{"compound": "manganese tungstate", "space_group": "I4_1md", "method": "r2SCAN+U", "largest atomic magnetic moment [Bohr magnetons]": 4.06, "net magnetization [T]": 0.00, "energy advantage of parallel spin alignment over the best alternative arrangement [meV per magnetic atom]": -11.7, "observed": "MnWO4 (P2/c): ordered moment 4.42 μB (for Mn)"}
{"compound": "MgBe2H6", "space_group": "C2/c", "method": "HSE06", "calculated band-gap energy [eV]": 6.12}
{"compound": "MgGa2SiP4", "space_group": "I-42m", "method": "r²SCAN", "elastic shear modulus [GPa]": 47, "E [GPa]": 119}
{"compound": "Cu3OsO6", "space_group": "Ia-3", "method": "r2SCAN+U", "largest atomic magnetic moment [Bohr magnetons]": 0.76, "net magnetization [T]": 0.11, "absolute DOS spin polarization at EF [%]": 100}